Calculated properties

With scalar-relativistic CCSD(T), we obtain for an isolated pair of neutral In and Pt atoms (lowest electronic state found, relative to the separate atoms) (remark: not checked against measurements; lacks spin-orbit coupling, which matters here) a two-body interaction energy at 1.8 Å separation of 5.353 eV, a two-body interaction energy at 2 Å separation of -0.489 eV and a two-body interaction energy at 2.2 Å separation of -2.629 eV.
With scalar-relativistic Hartree-Fock, we obtain for the Ge–Ta pair (neutral atoms, isolated) (ΔE = E_pair − ΣE_atom, lowest electronic state identified) (remark: not checked against measurements; lacks spin-orbit coupling, which matters here) a two-body interaction energy at 1.6 Å separation of 13.50 eV, a two-body interaction energy at 1.8 Å separation of 5.155 eV, a two-body interaction energy at 2 Å separation of 1.484 eV and a two-body interaction energy at 2.2 Å separation of -0.211 eV.
With scalar-relativistic ωB97M-V, we obtain for the Ga–Y pair (neutral atoms, isolated) (ΔE = E_pair − ΣE_atom, lowest electronic state identified) (remark: not checked against measurements) a two-body interaction energy at 0.3 Å separation of 7800.1 eV, a two-body interaction energy at 0.35 Å separation of 5245.8 eV, a two-body interaction energy at 0.4 Å separation of 3657.4 eV, a two-body interaction energy at 0.45 Å separation of 2603.9 eV, a two-body interaction energy at 0.5 Å separation of 1912.3 eV and a two-body interaction energy at 0.6 Å separation of 1065.5 eV.
Calculations on the Sr–Cd pair (neutral atoms, isolated) (ΔE = E_pair − ΣE_atom, lowest electronic state identified) with scalar-relativistic CCSD(T) (remark: not checked against measurements) yield a two-body interaction energy at 1 Å separation of 214.3 eV, a two-body interaction energy at 1.1 Å separation of 139.4 eV, a two-body interaction energy at 1.2 Å separation of 93.36 eV, a two-body interaction energy at 1.3 Å separation of 63.87 eV, a two-body interaction energy at 1.4 Å separation of 44.46 eV and a two-body interaction energy at 1.5 Å separation of 31.47 eV.
With scalar-relativistic MP2, we obtain for an isolated pair of neutral B and Os atoms (lowest electronic state found, relative to the separate atoms) (remark: not checked against measurements) a two-body interaction energy at 0.5 Å separation of 587.7 eV and a two-body interaction energy at 0.6 Å separation of 327.6 eV.
With scalar-relativistic r²SCAN, we obtain for the Ca–Te pair (neutral atoms, isolated) (ΔE = E_pair − ΣE_atom, lowest electronic state identified) (remark: not checked against measurements) a two-body interaction energy at 0.6 Å separation of 1035.1 eV, a two-body interaction energy at 0.7 Å separation of 614.7 eV, a two-body interaction energy at 0.8 Å separation of 390.0 eV, a two-body interaction energy at 0.9 Å separation of 259.2 eV, a two-body interaction energy at 1 Å separation of 177.1 eV and a two-body interaction energy at 1.1 Å separation of 122.0 eV.
Calculations on the Be–Te pair (neutral atoms, isolated) (ΔE = E_pair − ΣE_atom, lowest electronic state identified) with scalar-relativistic ωB97M-V (remark: not checked against measurements) yield a two-body interaction energy at 0.4 Å separation of 851.1 eV, a two-body interaction energy at 0.45 Å separation of 634.2 eV, a two-body interaction energy at 0.5 Å separation of 481.5 eV, a two-body interaction energy at 0.6 Å separation of 283.0 eV, a two-body interaction energy at 0.7 Å separation of 169.8 eV and a two-body interaction energy at 0.8 Å separation of 105.3 eV.
With scalar-relativistic CCSD(T), we obtain for the Nb–Ag pair (neutral atoms, isolated) (ΔE = E_pair − ΣE_atom, lowest electronic state identified) (remark: not checked against measurements) a two-body interaction energy at 1.6 Å separation of 14.28 eV, a two-body interaction energy at 1.8 Å separation of 5.463 eV, a two-body interaction energy at 2 Å separation of 1.377 eV, a two-body interaction energy at 2.2 Å separation of -0.501 eV and a two-body interaction energy at 2.4 Å separation of -1.319 eV.
With scalar-relativistic PBE0, we obtain for the Ni–Y pair (neutral atoms, isolated) (ΔE = E_pair − ΣE_atom, lowest electronic state identified) (remark: not checked against measurements) a two-body interaction energy at 1.2 Å separation of 36.91 eV, a two-body interaction energy at 1.3 Å separation of 21.46 eV, a two-body interaction energy at 1.4 Å separation of 11.96 eV, a two-body interaction energy at 1.5 Å separation of 6.113 eV, a two-body interaction energy at 1.6 Å separation of 2.583 eV and a two-body interaction energy at 1.8 Å separation of -0.756 eV.
Calculations on an isolated pair of neutral Sc and Ta atoms (lowest electronic state found, relative to the separate atoms) with scalar-relativistic r²SCAN (remark: not checked against measurements; lacks spin-orbit coupling, which matters here) yield a two-body interaction energy at 1.6 Å separation of 5.040 eV, a two-body interaction energy at 1.8 Å separation of 0.037 eV, a two-body interaction energy at 2 Å separation of -1.754 eV and a two-body interaction energy at 2.2 Å separation of -2.124 eV.
With scalar-relativistic MP2, we obtain for the Mo–Hg pair (neutral atoms, isolated) (ΔE = E_pair − ΣE_atom, lowest electronic state identified) (remark: not checked against measurements) a two-body interaction energy at 2.4 Å separation of 0.488 eV, a two-body interaction energy at 2.6 Å separation of -0.066 eV and a two-body interaction energy at 2.8 Å separation of -0.252 eV.
Calculations on an isolated pair of neutral Mg and La atoms (lowest electronic state found, relative to the separate atoms) with scalar-relativistic Hartree-Fock (remark: not checked against measurements) yield a two-body interaction energy at 0.25 Å separation of 7199.6 eV, a two-body interaction energy at 0.3 Å separation of 4791.3 eV, a two-body interaction energy at 0.35 Å separation of 3295.4 eV, a two-body interaction energy at 0.4 Å separation of 2314.8 eV, a two-body interaction energy at 0.45 Å separation of 1674.7 eV and a two-body interaction energy at 0.5 Å separation of 1248.1 eV.
With scalar-relativistic PBE0, we obtain for the Co–Ta pair (neutral atoms, isolated) (ΔE = E_pair − ΣE_atom, lowest electronic state identified) (remark: not checked against measurements; lacks spin-orbit coupling, which matters here) a two-body interaction energy at 1.6 Å separation of 2.118 eV, a two-body interaction energy at 1.8 Å separation of -0.691 eV and a two-body interaction energy at 2 Å separation of -1.575 eV.
Calculations on the K–Ir pair (neutral atoms, isolated) (ΔE = E_pair − ΣE_atom, lowest electronic state identified) with scalar-relativistic PBE0 (remark: not checked against measurements) yield a two-body interaction energy at 0.3 Å separation of 8388.2 eV, a two-body interaction energy at 0.35 Å separation of 5623.0 eV, a two-body interaction energy at 0.4 Å separation of 3878.1 eV, a two-body interaction energy at 0.45 Å separation of 2730.5 eV, a two-body interaction energy at 0.5 Å separation of 1969.5 eV and a two-body interaction energy at 0.6 Å separation of 1095.4 eV.
Calculations on the Fe–Sb pair (neutral atoms, isolated) (ΔE = E_pair − ΣE_atom, lowest electronic state identified) with scalar-relativistic PBE0 (remark: not checked against measurements) yield a two-body interaction energy at 0.7 Å separation of 631.8 eV, a two-body interaction energy at 0.8 Å separation of 389.9 eV, a two-body interaction energy at 0.9 Å separation of 249.8 eV, a two-body interaction energy at 1 Å separation of 161.4 eV, a two-body interaction energy at 1.1 Å separation of 103.4 eV and a two-body interaction energy at 1.2 Å separation of 66.79 eV.
Calculations on the B–Br pair (neutral atoms, isolated) (ΔE = E_pair − ΣE_atom, lowest electronic state identified) with scalar-relativistic Hartree-Fock (remark: not checked against measurements) yield a two-body interaction energy at 1.5 Å separation of -0.382 eV and a two-body interaction energy at 1.6 Å separation of -1.815 eV.